Calculated properties

Within r2SCAN+D3(BJ)-ATM, Li2AcBS4 (space group I-42m) is found to have a static dielectric constant ε0 of 10.6.
Within DFT-LDA, tetragonal RbAgBr2 (space group P4/nmm) (on the lattice of CsAgBr2) is found to have a calculated min. direct gap of 1.525 eV.
Within PET-MAD-S 1.6 (machine-learned potential), In3AlPAs3 (space group Pmm2) (at 1 GPa) (remark: without LO-TO splitting) is found to have a highest optical phonon frequency at Γ of 386 cm-1.
hexagonal Zr2InN (space group P6_3/mmc) (+1.5% biaxial strain in the (0001) plane) was studied in r2SCAN meta-GGA, where its density of states within about 0.2 eV of the Fermi energy equals 0.424 states/eV per atom, its energy relative to the unstrained structure equals 5.977 meV per atom and its mean in-plane normal stress in the tension-positive convention equals 3.580 GPa.
MgZn3CdTe5 (space group P1) was studied in r2SCAN meta-GGA, where its aggregate compressional wave velocity VP equals 3.683 km s⁻¹, its polycrystalline shear wave velocity equals 1.933 km s⁻¹ and its Debye temperature from elastic constants equals 205.3 K.
Within HSE06 hybrid DFT, SrCuCrAs2 (space group F222) is found to have a volume of 20.8 Å^3/atom.
Within PET-OMAD-S (machine-learned potential), tetragonal Cs3TaO8 (space group I-42m) is found to have a second-order elastic constant C44 of 8.03 GPa, a ν_VRH of 0.336, an aggregate compressional wave velocity VP of 2.904 km s⁻¹, a polycrystalline shear wave velocity of 1.443 km s⁻¹ and a Debye temperature from elastic constants of 182.5 K.
monoclinic K5H3F2 (space group C2/m) was studied in PET-MAD-S 1.6 (machine-learned potential), where its formation enthalpy equals -1.36 eV atom⁻¹.
Within HSE06 hybrid DFT, In3Al2P2As3 (space group R3m) (+1% biaxial strain in the (0001) plane) is found to have a volume of 25.5 Å^3/atom.
In2SSeTe (space group Cm) was studied in DFT (PBEsol), where its softest optical mode frequency at q = 0 (negative if unstable) equals 31.76 cm-1, its directionally averaged lattice thermal conductivity κL at 300 K equals 1.744 W/m-K and its average lattice thermal conductivity of the isotopically pure crystal at 300 K equals 1.756 W/m-K.
Within DFT-LDA, BiSbIn2O6 (space group R3) (remark: doubtful: it includes the strain energy of another functional's geometry) is found to have a ΔE_mix vs. R3c BiInO3 and R3c SbInO3 of 7.167 meV per atom.
Within SG4, cubic LaAl3 (space group Pm-3m) is found to have a volume of 21.3 Å^3/atom.
monoclinic Mg2BeHg3Se3Te3 (space group Cm) was studied in r2SCAN meta-GGA (remark: without LO-TO splitting), where its highest optical phonon frequency at Γ equals 365 cm-1.
Within rVV10, monoclinic PoTeCl2 (space group C2/m) (remark: doubtful) is found to have a hole effective mass (harmonic mean over directions) of 1.833 m0.
Sc4RhIn (space group P4/mmm) was studied in r2SCAN meta-GGA, where its volume equals 21.3 Å^3/atom.
Within r2SCAN meta-GGA, hexagonal VZn2 (space group P6/mmm) (remark: not the ground state; doubtful) is found to have a density of states within about 0.2 eV of the Fermi energy of 0.736 states/eV per atom, an average electron speed at the Fermi level of 2.167 10⁵ m/s, a ħω_p (directional average) of 2.805 eV, a bare in-plane plasma frequency ωp,ab of 1.764 eV, a ħω_p,c of 4.169 eV and a ⟨ρλ⟩ (orientational average) of 19.36 10⁻¹⁶ Ω m².